Within r2SCAN+rVV10, a neutral O interstitial defect (O_i) in PtTi2 (#139) (27-atom supercell, elemental reference states) is found to have a formation enthalpy of -4.44 eV. A (110) slab of Co4Ni (#87) (7.7 Å slab) was studied in PBEsol, where its electron work function equals 4.37 eV. A Zn dopant on a Ga site (Zn_Ga) in AlCaGaS4 (#15) (1/6 substitution) was studied in PBEsol, where its substitution energy E_sub equals 1.09 eV. Within vdW-DF-C09, Ag3AuGeSb3 (P4/mmm) is found to have a calculated E_g of 0.00 eV. Within r2SCAN+SOC, C2InPTi4 (#187) is found to have a near-Fermi-level density of states (DOS, window half-width ≈ 0.2 eV) of 0.476 states/eV per atom. Within SG4, a Sn dopant on a Co site (Sn_Co) in Co3Si (#194) (1/18 substitution) is found to have a near-Fermi-level density of states (DOS, window half-width ≈ 0.4 eV) of 1.298 states/eV per atom. Within SevenNet-0 (machine-learned potential), the (100) surface of EuHBr (P4/nmm) (10.1 Å film) is found to have a surface energy γ of 0.40 J/m². Within vdW-DF3-opt2, ZrNbMoIr (F-43m) is found to have a bulk elastic modulus of 218 GPa. A (001) slab of Si6VW2 (#21) (19.3 Å slab) was studied in PBEsol, where its near-Fermi-level density of states (DOS, window half-width ≈ 0.2 eV) equals 0.408 states/eV per atom. Within PET-OMat-S (machine-learned potential), the (001) surface of Ca8PN4 (F-43m) (15.7 Å film) is found to have a surface energy γ of 0.34 J/m². The (001) surface of RuRh2 (I4/mmm) (5.7 Å film) was studied in r2SCAN+SOC, where its near-Fermi-level density of states (DOS, window half-width ≈ 0.2 eV) equals 1.253 states/eV per atom. Within PBEsol, CuRh2W (#139) is found to have a near-Fermi-level density of states (DOS, window half-width ≈ 0.2 eV) of 0.446 states/eV per atom, an average Fermi velocity of 5.582 10⁵ m/s, a G_VRH of 117.7 GPa, an E_VRH of 310.6 GPa, an elastic tensor component C11 of 370.2 GPa and an elastic tensor component C12 of 230.8 GPa. A C dopant on a N site (C_N) (site 6 of 8) in N2ScY (#25) (1/16 substitution) was studied in SOGGA (remark: doubtful), where its cell spin magnetic moment equals 0.350 μB and its maximum atom-resolved spin moment equals 0.085 μB. Within LDA, a neutral missing W atom (V_W) (site 5 of 5) in CrN6W5 (#156) (48 atoms per supercell) (remark: doubtful) is found to have a cell spin magnetic moment of 6.045 μB. Mn substituting for Ag (2-fold site) in AgSbS2 (P-1) (1 in 8) was studied in WC (remark: doubtful: it includes the strain energy of another functional's geometry), where its substitution energy E_sub equals 0.16 eV. Neutral antisite La on the Zn sublattice (La_Zn) in Ga3LaZn (#107) (25-atom supercell, elemental reference states) was studied in HSE06 (remark: doubtful: it includes the strain energy of another functional's geometry), where its formation enthalpy equals 2.80 eV. Within LDA, the (11-20) surface of MgCd3STe3 (R3m) (4.5 Å film) is found to have an electron affinity of 3.44 eV. A (100) slab of CaRhSb2 (#129) (8.6 Å slab) was studied in r2SCAN+rVV10 (remark: doubtful: it includes the strain energy of another functional's geometry), where its surface energy γ equals 0.78 J/m². Cd substituting for Mg in MgLa2CBi (P4/mmm) (1 in 6) was studied in PBEsol, where its substitution energy E_sub equals 0.37 eV. The (110) surface of MnCo2Al3 (P4/mmm) (4.0 Å film) was studied in HSE12s, where its calculated E_g equals 0.00 eV. The (010) surface of Cs2SnZn2Te4 (C2/m) (4.5 Å film) was studied in HSE06, where its surface energy γ equals 0.17 J/m². AgAuIn4 (#123) was studied in r2SCAN+SOC, where its near-Fermi-level density of states (DOS, window half-width ≈ 0.4 eV) equals 0.322 states/eV per atom. AlIn4P4Sb (#119) was studied in PBEsol, where its cell volume per atom equals 25.9 Å³ per atom. Si substituting for Al in MgAu8Al2 (P-1) (1 in 6) was studied in HSE06 (remark: doubtful), where its substitution energy E_sub equals 1.58 eV. BaGaPd2 (#194) was studied in HSE06, where its calculated E_g equals 0.00 eV. A (100) slab of Fe2Pd8Sb (#12) (6.7 Å slab) was studied in PET-OMat-S (machine-learned potential), where its surface energy γ equals 1.68 J/m². Within LDA, GeTeU (#139) is found to have a magnetic moment of 0.57 μB per atom. Within MACE-MPA-0 (machine-learned potential), a neutral missing Al atom (V_Al) in AlAu3Ba4 (#25) (32-atom supercell, elemental reference states) is found to have a formation enthalpy of 0.03 eV. Mg2Co3CuO6 (Pm) was studied in PET-OMat-S (machine-learned potential) (remark: not the ground state), where its G_VRH equals 69.80 GPa, its E_VRH equals 179.2 GPa, its highest Γ-point phonon frequency of the simulation cell equals 533.0 cm⁻¹, its polycrystalline Poisson's ratio ν (Hill average) equals 0.283, its v_L (polycrystal) equals 6.535 km/s and its isotropic aggregate V_S equals 3.593 km/s. Within HSE06+D3, a 2D sheet of O2SrTl2 (#166) (2L) is found to have an electron affinity of 2.69 eV. Within r2SCAN, a neutral O interstitial defect (O_i) in In5PdSc (#123) (28-atom supercell, elemental reference states) is found to have a formation enthalpy of -2.37 eV. Neutral antisite Ta on the Cu sublattice (Ta_Cu) (site 2 of 2) in Cu2KSe4Ta (#6) (32 atoms per supercell) was studied in r2SCAN, where its mean outward NN displacement Δr around the defect equals 0.051 Å and its largest displacement magnitude among host-lattice atoms equals 0.145 Å.